Simulation summary

rev-vdW-DF2 predicts that Co(C2H5)Cl(a) → Co(C2H4)Cl(a) + H(a) on the Co(0001) facet has a length of the breaking C-H bond in the transition state of 1.45 Å, a magnitude of the imaginary frequency at the transition state in the rigid-slab approximation of 683 cm-1, a net Bader charge of the adsorbate at the transition state of -0.55 e and a zero-point vibrational energy correction to the forward reaction barrier of -0.13 eV.
r2SCAN with semicore states gives an O atom (bonded to 2 In and 1 Ga at 1.84 to 2.12 Å) in a-InGaZnO (In:Ga:Zn = 4:2:3) (defect-free quenched configuration #5) (remark: such values missed their lab check; a learned potential made the glass) a ¹⁷O NMR quadrupolar coupling parameter C_Q of 4.75 MHz.
PBEsol on r2SCAN geometries predicts that an interstitial Co in porous organosilicate glass (SiCOH) (methyl:Si ratio 2:3) (q = 0, ensemble mean over amorphous models, lowest-energy site in each) (remark: not checked against measurements; the glass is a bond-switching model; this method may prefer other sites) has a dissolution energy relative to bulk Co of 4.20 eV and an insertion energy relative to an isolated Co atom of -1.62 eV.
ωB97M-V//ωB97X-D3(BJ) gives gaseous TeMe⁺ (triplet, cation of: methyltellurium) (remark: the singlet is spin-contaminated, so the true gap is probably about twice this) a singlet–triplet splitting ΔE_ST (singlet minus triplet, no ZPE) of 0.33 eV.
PBEsol (partly with r2SCAN force constants) + T-matrix and Boltzmann transport predicts that a Sb-for-Si substitution in β-silicon nitride in P6_3/m, No. 176 (direction-averaged, q = +1, n_def = 1e20 cm⁻³, carrier-phonon scattering not included) (remark: the same calculation in r2SCAN missed its lab check on dopants that give free carriers; the defect's scattering is probably a little low; may not be converged in the phonon mesh; this method makes the pure crystal's conductivity far too high) has a κ_L (300 K, defect IFC perturbation only) of 106 W/(m K).
scalar-relativistic r2SCAN gives an isolated pair of neutral P and Hf atoms (lowest electronic state found, spin-unrestricted) a ⟨S²⟩(R = 2 Å) of 0.76.
r²SCAN gives a Ga atom (bonded to 5 O; 3.48 Å from the defect) at an O vacancy (charge +2; the missing O was bonded to 1 In, 2 Ga and 1 Zn; nearest metals In at 2.2 Å, Zn at 2.4 Å, Ga at 2.5 Å, Ga at 2.8 Å and In at 3.1 Å) in amorphous InGaZnO4 generated with a cooling rate of 3 K/ps (remark: such values missed their lab check; a learned potential made the glass) a ⁷¹Ga quadrupole coupling constant (C_Q) of -14.4 MHz and a η_Q of 0.57.
B2GP-PLYP-D3(BJ)//ωB97X-D3(BJ) gives the reaction CHF=CF(g) + e⁻ → C2HF(g) + F⁺(g) + 2e⁻ (parent molecule: 1,2-difluorovinyl radical) (remark: not checked against measurements) a thermochemical threshold at 0 K of 19.64 eV.
GGA-PBEsol predicts that wurtzite-type ZnO with magnesium substituted on 16.7% of the cation sites ((0001) film, +2% biaxial strain, Zn40Mg8O48 SQS cell, homogeneous polarization switching via the h-BN-like structure) (remark: the same calculation in r2SCAN+rVV10 missed its lab check; real films switch at far lower fields) has an intrinsic coercive field from the maximum slope of the switching path, forward of 16.4 MV/cm and an E_c (intrinsic, max. path slope, backward) of 16.6 MV/cm.
optB88-vdW//rev-vdW-DF2 gives CH3N(C)CH2CN(CH)CH3* → CH3N(C)CH2CNCH3* + CH* on Ni(111) (remark: the same calculation in rev-vdW-DF2 missed its lab check) a reaction barrier measured from the adsorbed reactant of 0.42 eV.
r2SCAN+rVV10 gives wurtzite Al0.67Sc0.33N with Y on 12.5% of the cation sites (stress-free, one quasi-random Al26Sc16Y6N48 cell) an effective coordination number (ECN) of Al of 3.9, a d_mean(Al), bond length of 1.916 Å, an effective coordination number (ECN) of Sc of 4.0, a d_mean(Sc), bond length of 2.098 Å, an effective coordination number (ECN) of Y of 4.2 and a d_mean(Y), bond length of 2.232 Å.
PBEsol on rescaled r2SCAN geometries gives an isolated 0.42 nm thick (111) slab of RuSi (ruthenium monosilicide) in Pm-3m, No. 221 (5 atomic layers thick, Si-terminated top and bottom, current in the [1-21] direction at 300 K) (remark: not checked against measurements) a conductance per unit width in the ballistic limit of 4.88 G₀/nm, an area-specific ballistic conductance G_bal/A of 0.900 ×10¹⁵ S/m², a ballistic conductance per unit area relative to bulk of 1.98 and a σ/σ_bulk (same constant τ) of 1.21.
r2SCAN-D4//ωB97X-D3(BJ) gives the gas-phase abstraction Al(CH3CH(CH3)O)(CH3)2 + OH → Al(CH3CH(CH2)O)(CH3)2 + H2O a ΔH_rxn at 298 K of -69.8 kJ/mol.
LC-ωPBE-D3(BJ)/SMD//B3LYP-D4 predicts that the aqueous oxidation of the Si-As bond of Si(OH)3-AsH2 (a cluster model of arsenic-doped silicon) by HO2⁻ (3 additional explicit water molecules, 1 M etchant, stepwise oxidation) (remark: this method missed its lab check; the change with temperature is unreliable) has a log10 of the Eyring rate constant per bond (s⁻¹) at 80 °C and 1 M etchant of 3.7.
GGA-PBEsol predicts that ZnO (zinc(II) oxide) in P6_3mc, No. 186 (wurtzite, (10-10)[0001] shear, all other stress components relaxed) has a τ_true(γ = 21%) of 7.59 GPa, a τ_true(γ = 24.5%) of 8.81 GPa and a τ_true(γ = 28%) of 9.96 GPa.
LAK on r2SCAN geometries gives an In atom (bonded to 4 O; 3.05 Å from the defect) at interstitial H (charge -1; as H on metal; nearest metals Zn at 1.7 Å, Zn at 1.7 Å, Zn at 2.6 Å, In at 3.0 Å and Zn at 3.1 Å) in indium zinc oxide (amorphous, 1 In per 3 Zn) (remark: such values missed their lab check, which had only other elements; a learned potential made the glass; usually not the lowest form at this charge; includes a lasting rearrangement of the glass) a ¹¹⁵In quadrupolar coupling constant C_Q of 127 MHz.